DFT results

According to r²SCAN+rVV10, SiF4 on a hydroxylated hexagonal La2O3(0001) slab with 10.0 surface OH per nm² (coverage 0.83 per nm², intact) (remark: one of several forms of this termination; the surface is metastable, as it has a lower form; a bond of the surface opens) has a Bader charge on the adsorbate (net, positive for electron loss) of -0.11 e and a vacuum level shift upon adsorption of 1.18 eV. At the HSE06 (relaxed in HSE06) level, N occupying the oxygen site in a-InGaZnO4 (at an O site originally bonded to Zn at 1.91 Å, In at 2.09 Å, In at 2.18 Å, In at 2.27 Å) (remark: a learned potential made the glass; not checked against measurements, and a related check on crystals missed; one site in one model) shows an effective U of the defect of 0.53 eV. According to HSE06, Al on In's site in wurtzite InN (space group P63mc) (remark: this method missed its lab check) has an only stable charge state q of 0.00 e. According to a collision-limit estimate on ωB97M(2)//PBE0-D3(BJ) with Lindemann falloff, the gas-phase reaction Ru(acac)3 → Ru(acac)2 + acac (acac: acetylacetonate) (remark: not checked against measurements) has a log10 of the upper-bound first-order rate constant (s⁻¹) at 300 °C under 100 Pa of N2 of -9.5. According to scalar-relativistic r²SCAN, an isolated pair of neutral Ar and Mo atoms (lowest electronic state found, positive if the Mo end is positive) has an electric dipole moment μ(r = 1.2 Å) of 0.60 D, an electric dipole moment μ(r = 1.3 Å) of 0.68 D, an electric dipole moment μ(r = 1.4 Å) of 0.52 D, an electric dipole moment μ(r = 1.5 Å) of 0.28 D, an electric dipole moment μ(r = 1.6 Å) of 0.01 D and an electric dipole moment μ(r = 1.8 Å) of -0.50 D. At the optB88-vdW//rev-vdW-DF2 level, SiCl2F_ad → SiCl2_ad + F_ad on PtSi (011) (Si-terminated, axes b < a < c) (remark: the same calculation in rev-vdW-DF2 missed its lab check) shows an activation barrier relative to the adsorbed reactant of 0.65 eV. At the PBEsol ΔSCF on r²SCAN+rVV10 geometries level, an Al atom (in C2H7AlN; bonded to N and C, and to 2 N of the surface) of the adsorbed product of the step N-AlEt2* + NH3 → N-AlEt(NH2)* + C2H6 (earlier: AlEt3 monomer binds at N-H and loses Et as C2H6) on AlN(10-10) with one NH2 on each surface Al atom and one H on each surface N atom (coverage 1.08 per nm²) (remark: its lab check passed, but had no case like this; its calibration, in a metal, may not carry over; the product may have lower forms) shows an Al 2p3/2 binding energy (referenced to the vacuum level of the adsorbate-free surface, calibrated to one measured line) of 77.06 eV. According to a mean-field microkinetic model on RPBE//rev-vdW-DF2 (worse than guessing on published processes), thermal ALD of TiSi2 on Si-terminated C49-TiSi2(021) (axes a < c < b) from TiCl4, then Si2H6 (doses: 10 Pa for 2 s then 100 Pa for 10 s, with 5 s purges) (remark: this model missed its lab check; some by-products' volatility is assumed; no growth of TiSi2; that may be false, as this functional puts deposition too far uphill) has a net growth per cycle (GPC) of Si at 100 °C of 0.00 atoms/nm², a net growth per cycle (GPC) of Ti at 100 °C of 0.00 atoms/nm², a net growth per cycle (GPC) of Si at 200 °C of 0.00 atoms/nm² and a net growth per cycle (GPC) of Ti at 200 °C of 0.00 atoms/nm². At the scalar-relativistic ωB97M-V level, the Rb + Cs system (two neutral atoms in free space) (lowest electronic state found, relative to the separate atoms) (remark: not checked against measurements) shows an interaction potential at an internuclear distance of 0.35 Å of 7989.3 eV, an interaction potential at an internuclear distance of 0.4 Å of 5479.2 eV, an interaction potential at an internuclear distance of 0.45 Å of 3904.0 eV, an interaction potential at an internuclear distance of 0.5 Å of 2891.8 eV, an interaction potential at an internuclear distance of 0.6 Å of 1691.9 eV and an interaction potential at an internuclear distance of 0.7 Å of 1010.9 eV. At the harmonic transition-state theory on rev-vdW-DF2 level, dissociation of adsorbed SiBr2Cl into SiBrCl* and Br* on Si-terminated t-WSi2(112) (tetragonal) (remark: this method missed its lab check on barriers) shows a lg(k_fwd/s⁻¹) at 200 °C of 11.4, a lg(k_fwd/s⁻¹) at 300 °C of 11.6, a lg(k_fwd/s⁻¹) at 400 °C of 11.7 and a log10 of the site-normalized backward rate constant in s⁻¹ at unit coverages, 300 °C of 7.3. At the HSE06 on r²SCAN geometries level, an O atom (bonded to 2 In and 2 Zn; 3.27 Å from the defect) at interstitial H (charge -1; as H on metal; nearest metals In at 1.9 Å, Zn at 1.9 Å, Zn at 3.0 Å, In at 3.1 Å and In at 3.3 Å) in amorphous In-Ga-Zn-O (In:Ga:Zn = 5:1:6) (remark: such values missed their lab check; a learned potential made the glass; usually not the lowest form at this charge) shows a nuclear quadrupole coupling constant C_Q of ¹⁷O of 2.66 MHz. According to B2GP-PLYP-D3(BJ)//ωB97X-D3(BJ), the dissociative (e,2e) reaction of gas-phase FeF2(CO)3 leading to neutral FeF(CO)3 and the F⁺ ion (remark: not checked against measurements; a ground state's spin is unsure; spin-contaminated) has a thermochemical reaction threshold ΔE(0 K) of 21.31 eV.